Compound, System, Functional, Remark, Result
"H/Si(100)-(2×1) (1 ML, one H per dimer atom)", "surface Si atom (bonded to 3 Si, and to Sn of the adsorbate; level with the adsorbate-free surface's top heavy atom) beside the adsorbed product of the step Si-H* + Sn(NMe2)4 → Si-Sn(NMe2)3* + HNMe2, coverage 0.85 per nm²", HSE06 ΔSCF on r²SCAN+rVV10 geometries, "its lab check passed, but had no case like this; the product may have lower forms", Si 2p3/2 XPS peak position on a binding-energy scale zeroed at the adsorbate-free surface's vacuum level and calibrated with one measured line 104.09 eV; Si 2p3/2 core-level shift with respect to the substrate line 0.18 eV
clean β-Si₃N₄(0001) surface, "surface Si atom (bonded to 3 N, and to Br of the adsorbate; 0.3 Å below the adsorbate-free surface's top heavy atom) beside intact adsorbed HBr, coverage 0.67 per nm²", PBEsol ΔSCF on r²SCAN+rVV10 geometries, "its lab check passed, but had no case like this; the surface is metastable, as it has a lower form; at best metastable, as a reacted form is lower", Si 2p3/2 XPS peak position on a binding-energy scale zeroed at the adsorbate-free surface's vacuum level and calibrated with one measured line 107.09 eV; Si 2p3/2 core-level shift with respect to the substrate line 0.36 eV
"dehydrated amorphous SiO₂ with strained, exposed Si sites and 1.4 free OH/nm²", "Si atom (in F3Si; bonded to 3 F, and to O of the surface) of reacted SiF4 (split into F3Si (on O) and F (on Si)), coverage 0.69 per nm²", HSE06 ΔSCF on r²SCAN+rVV10 geometries, "its lab check passed, but had no case like this; one small patch, and a learned potential made the glass; the surface is metastable, as it has a lower form; other products may be lower", Si 2p3/2 XPS peak position on a binding-energy scale zeroed at the adsorbate-free surface's vacuum level and calibrated with one measured line 110.62 eV; Si 2p3/2 core-level shift with respect to the substrate line 1.77 eV
"bare NiSi(010), in the setting Pnma, whose b is the shortest axis", "surface Si atom (bonded to 4 Ni and Si, and to Se of the adsorbate; 0.1 Å above the adsorbate-free surface's top heavy atom) beside reacted H2Se (split into Se (on Ni and Si) and 2 × H (on Si)), coverage 0.89 per nm²", PBEsol ΔSCF on r²SCAN+rVV10 geometries, "its lab check passed, but had no case like this; the thin slab distorts; the surface is metastable, as it has a lower form; other products may be lower", "EB(Si 2p3/2) (EF = 0, calibrated to one experimental line) 99.77 eV; Si 2p3/2 core-level shift with respect to the substrate line 0.00 eV"
"bare CoSi2(111), ending in a Si-Co-Si trilayer", "surface Si atom (bonded to 3 Co and 2 Si, and to Cl of the adsorbate; level with the adsorbate-free surface's top heavy atom) beside reacted SiMeCl3 (split into CH3Cl2Si (on Co and Si) and Cl (on Co and Si)), coverage 0.91 per nm²", PBEsol ΔSCF on r²SCAN+rVV10 geometries, "its lab check passed, but had no case like this; other products may be lower", "EB(Si 2p3/2) (EF = 0, calibrated to one experimental line) 99.74 eV; Si 2p3/2 core-level shift with respect to the substrate line 0.17 eV"
"Si0.5Ge0.5(100), with OH on each dimer's Si and H on its Ge, on alternate sides of the row", "Si atom (in C3H9Si; bonded to 3 C, and to O of the surface) of the adsorbed product of the step O-H* + SiMe3(NMe2) → O-SiMe3* + HNMe2, coverage 0.82 per nm²", r²SCAN ΔSCF on r²SCAN+rVV10 geometries, "its lab check passed, but had no case like this; one random arrangement of the alloy; the product may have lower forms", Si 2p3/2 XPS peak position on a binding-energy scale zeroed at the adsorbate-free surface's vacuum level and calibrated with one measured line 105.51 eV; Si 2p3/2 core-level shift with respect to the substrate line 1.88 eV; Si 2p3/2 initial-state shift vs. the substrate line 0.02 eV; Si 2p3/2 core-level shift from the substrate line (final-state part only) 1.86 eV